First-principles data

Compound; Symmetry; Theory; Remark; Result
MgAg3ZnAl; Cmcm, No. 63; r²SCAN; metallic, and in good metals electrons carry most of the heat; "bulk-to-shear modulus ratio 3.31; longitudinal sound velocity 4.18 km/s; transverse elastic wave velocity v_t 1.94 km/s; mean sound velocity v_m 2.18 km/s; Debye temperature θ_D 255 K; minimum phonon thermal conductivity 0.69 W/m-K"
cubic calcium metatantalate; -; r²SCAN; -; "V_zz(Ta) -1.49 ×10²¹ V/m²; electric field gradient asymmetry η at the tantalum nucleus 0.00; size of the Ta NMR quadrupolar coupling C_Q 114 MHz; highest NQR transition frequency for Ta 24.4 MHz"
Cs3LaAc2S6; C2/m, No. 12; r2SCAN+rVV10; -; "n-type DOS effective mass 1.3 m0; effective density of states for electrons at room temperature 3.7e+19 cm⁻³; energy separation between the two lowest conduction bands 0.35 eV; hole mass 1.9 m0; hole DOS effective mass 6.5 m0; effective density of states in the valence band at room temperature 4.2e+20 cm⁻³"
MgZn2Fe3O8; R-3m, No. 166; r2SCAN+U; -; "size of the Zn NMR quadrupolar coupling C_Q 0.974 MHz; highest NQR transition frequency for Zn 0.292 MHz; V_zz(Fe) 2.43 ×10²¹ V/m²; electric field gradient asymmetry η at the iron nucleus 0.34"
Sr2Pd4As3P; P-4m2, No. 115; r²SCAN; -; bulk elastic modulus 97 GPa
CaAu2F8; Pnnm; r2SCAN shifted to the HSE06 gap; -; "E_onset (direct absorption, α = 1/μm) 4.78 eV; calculated absorption onset energy minus bandgap 0.04 eV; E_onset (direct absorption, α = 10/μm) 6.46 eV; linear absorption coefficient (direct transitions, 589 nm) 0.00 per μm; limiting efficiency of a 0.5-micrometre-thick solar cell based on the direct absorption spectrum 0.0 %"
Li2BaBe4O6; P4/ncc, No. 130; r²SCAN; -; "mean net atomic charge of Li from Bader analysis 0.89 e; mean net atomic charge of Ba from Bader analysis 1.56 e; mean net atomic charge of Be from Bader analysis 1.76 e; mean net atomic charge of O from Bader analysis -1.73 e"
ErPd2Si; Pnma, No. 62; r²SCAN; -; density of electronic states at ε_F 0.31 per eV per atom